Calculated properties

RPBE predicts that orthorhombic Ni4Co2FeMn in No. 25 ((010) in-plane biaxial strain of +1%) has an electronic DOS in a window of about ±0.2 eV centered on the Fermi energy of 0.856 states/eV per atom, a spin polarization P close to the Fermi level of -44.16 % and a largest single-site spin moment (m_max) of 3.231 μ_B.
rigid-ion Morse (force field) gives trigonal ZnCoO2 in No. 156 (remark: not the ground state) a volume of 12 Å³/atom.
vdW-DF predicts that Sn3GeO4 in Cm (remark: doubtful: it includes the strain energy of another functional's geometry) has a formation enthalpy of -1.2 eV/atom.
LDA gives rhombohedral ZnCaO2 in No. 166 (under an applied pressure of 12 GPa) a volume of 10 Å³/atom.